Calculated properties

r²SCAN predicts that interstitial N at the metastable form of the coincidence interface of Si-terminated NiSi2(111) with N-terminated TiN(111) (one solute atom per 0.88 nm², matched at 7:12 surface cells, rotated by 10.9°, TiN strained by -2.8% and -2.8%) (remark: not checked against measurements; an idealized interface, with no sites tried inside the TiN; the clean interface may be only metastable; the conductor would break within itself first; the fracture surfaces are metastable) has a free surface segregation energy, bulk NiSi2 interstitial site → NiSi2 fracture surface (negative when surface-bound) of -2.03 eV.